Computed values

Q: What does r²SCAN give for YZn₂ (space group Imma)?
A: The calculated band gap is 0.00 eV.